{"compound": "Zr5In2N3", "space_group": "R-3m", "method": "PBEsol", "density of states within about 0.2 eV of the Fermi level [states/eV per atom]": 0.462}
{"compound": "TiMn2Se6", "space_group": "P-3m1, No. 164", "system": "at 2 GPa", "method": "rMS-RPBEl", "density of states within about 0.2 eV of the Fermi level [states/eV per atom]": 0.309, "spin polarisation near the Fermi level [%]": 39.50, "largest spin moment on one atom [μB]": 3.191}
{"compound": "TiPd2Al", "space_group": "P6_3/mmc, No. 194", "method": "PBEsol", "density of states within about 0.2 eV of the Fermi level [states/eV per atom]": 0.729}
{"compound": "GdScSi", "space_group": "I4/mmm, No. 139", "system": "+3% biaxial strain in the (001) plane", "method": "PBEsol+SOC", "density of states within about 0.2 eV of the Fermi level [states/eV per atom]": 0.998, "largest spin moment on one atom [μB]": 6.932, "largest orbital moment on one atom, in size [μB]": 0.037}
{"compound": "CrB-type vanadium monoboride", "space_group": "Cmcm, No. 63", "system": "-1.5% uniaxial strain along [010]", "method": "r2SCAN+rVV10", "density of states within about 0.2 eV of the Fermi level [states/eV per atom]": 0.281, "mean Fermi velocity [10⁵ m/s]": 4.066}
{"compound": "CdAg3", "space_group": "P6_3/mmc, No. 194", "system": "+1.5% biaxial strain in the (0001) plane, other dimensions held", "method": "MVS", "density of states within about 0.2 eV of the Fermi level [states/eV per atom]": 0.252}
{"compound": "Ti2SnN", "space_group": "P6_3/mmc, No. 194", "system": "-2% biaxial strain in the (0001) plane", "method": "AM05", "density of states within about 0.2 eV of the Fermi level [states/eV per atom]": 0.662}
{"compound": "Cu2Au3Ge", "space_group": "Cmmm, No. 65", "method": "HSE06", "remark": "doubtful: it relaxed to a cell whose proportions differ from the given one's by over 8%", "density of states within about 0.2 eV of the Fermi level [states/eV per atom]": 0.231}
{"compound": "Mg4PdZn2", "space_group": "R-3m, No. 166", "method": "HSE06", "density of states within about 0.2 eV of the Fermi level [states/eV per atom]": 0.269}
{"compound": "Mn3CuAl4", "space_group": "Pmmm, No. 47", "system": "+1.2% biaxial strain in the (001) plane", "method": "MS-B86bl", "density of states within about 0.2 eV of the Fermi level [states/eV per atom]": 0.587, "spin polarisation near the Fermi level [%]": -50.15, "largest spin moment on one atom [μB]": 2.526}
{"compound": "Au2InBi", "space_group": "P4/mmm, No. 123", "system": "-0.75% uniaxial strain along [100]", "method": "r2SCAN", "density of states within about 0.2 eV of the Fermi level [states/eV per atom]": 0.420, "mean Fermi velocity [10⁵ m/s]": 10.32, "energy relative to the unstrained cell [meV/atom]": 0.141, "uniaxial stress, positive in tension [GPa]": -0.117}
{"compound": "Nb2Co7", "space_group": "C2/m", "method": "PBEsol", "density of states within about 0.2 eV of the Fermi level [states/eV per atom]": 1.489, "spin polarisation near the Fermi level [%]": -45.06, "largest spin moment on one atom [μB]": 0.929}
{"compound": "Y5PAs4", "space_group": "Immm, No. 71", "system": "+2.4% biaxial strain in the (001) plane", "method": "OFR2", "density of states within about 0.2 eV of the Fermi level [states/eV per atom]": 0.087}
{"compound": "Nb2Se", "space_group": "P4/nmm, No. 129", "system": "+2% biaxial strain in the (001) plane, other dimensions held", "method": "rev-vdW-DF2", "density of states within about 0.2 eV of the Fermi level [states/eV per atom]": 0.620}
{"compound": "ZrNi2As2", "space_group": "I4/mmm, No. 139", "system": "on the lattice of ZrNi2P2", "method": "PBEsol", "density of states within about 0.2 eV of the Fermi level [states/eV per atom]": 0.388}
{"compound": "Ta2W2Ru", "space_group": "I4/mmm, No. 139", "method": "HSE06", "density of states within about 0.2 eV of the Fermi level [states/eV per atom]": 0.445, "shear modulus (Hill average) [GPa]": 128.1, "Young's modulus (Hill average) [GPa]": 334.5, "elastic constant C11 [GPa]": 465.7, "elastic constant C12 [GPa]": 221.2, "elastic constant C13 [GPa]": 180.1}
{"compound": "CrSi2-type tantalum digermanide", "method": "OFR2", "density of states within about 0.2 eV of the Fermi level [states/eV per atom]": 0.354}
{"compound": "CrAl8", "space_group": "I4/mmm, No. 139", "method": "TASK", "density of states within about 0.2 eV of the Fermi level [states/eV per atom]": 0.417, "spin polarisation near the Fermi level [%]": 7.92, "largest spin moment on one atom [μB]": 3.404}
{"compound": "Cr3B2", "space_group": "P4/mbm", "method": "TM", "density of states within about 0.2 eV of the Fermi level [states/eV per atom]": 0.743}
{"compound": "cubic perovskite barium ruthenium trioxide", "space_group": "Pm-3m, No. 221", "method": "vdW-DF-C09", "density of states within about 0.2 eV of the Fermi level [states/eV per atom]": 0.644, "spin polarisation near the Fermi level [%]": 4.99, "largest spin moment on one atom [μB]": 0.936}
{"compound": "YZr2Ge4", "space_group": "Immm", "method": "r2SCAN+SOC", "density of states within about 0.2 eV of the Fermi level [states/eV per atom]": 0.367}
{"compound": "NbSe (niobium monoselenide)", "space_group": "P6_3/mmc, No. 194", "system": "on the lattice of NbS", "method": "WC", "density of states within about 0.2 eV of the Fermi level [states/eV per atom]": 0.629, "mean Fermi velocity [10⁵ m/s]": 5.384}
{"compound": "Co6PtNi2", "space_group": "P-3m1, No. 164", "method": "HISS", "remark": "doubtful: the run may have ended in a false, metastable or unconverged electronic or spin state", "density of states within about 0.2 eV of the Fermi level [states/eV per atom]": 0.285, "spin polarisation near the Fermi level [%]": -22.33, "largest spin moment on one atom [μB]": 2.391}
{"compound": "CoPtNi2Ag4", "space_group": "I4mm, No. 107", "method": "MS-B86bl", "density of states within about 0.2 eV of the Fermi level [states/eV per atom]": 0.645, "spin polarisation near the Fermi level [%]": -37.86, "largest spin moment on one atom [μB]": 2.161}